First-principles data

Crystal & Case & Method & Remark & Result \\
\hline
(0001) face of ruthenium with 25% of its hcp hollows filled by oxygen in a 2×2 superstructure & C atom (bonded to F, and to 3 Ru of the surface) of intact adsorbed CF, coverage 0.99 per nm² & r²SCAN+rVV10 & at best metastable, as a reacted form is lower & d_C-F 1.32 Å; carbon–ruthenium bond distance to the surface 2.00 Å; z coordinate relative to the highest non-hydrogen atom of the slab without adsorbate 0.1 Å \\
Ge(100)-2×1 surface saturated with H–Ge–Ge–OH dimers, all oriented the same way within a row & C atom (in C5H2F6O2; bonded to 3 F and C; one of 2 alike) of reacted hexafluoroacetylacetone (enol) (turned into C5H3F6O3 (with OH from the slab, on Ge)), coverage 0.78 per nm² & r²SCAN+rVV10 & other products may be lower & d_C-F 1.34 Å; length of the C–C bond 1.55 Å; z coordinate relative to the highest non-hydrogen atom of the slab without adsorbate 1.9 Å \\